Mo2InGaO8 in Imm2, +4.5% [001]/[010] shear strain
functional: r2SCAN meta-GGA
average nearest-neighbor distance: 1.958 Å
shortest bond length from Mo to its first coordination sphere: 1.858 Å
maximum first-shell Mo–neighbour separation r_max: 2.048 Å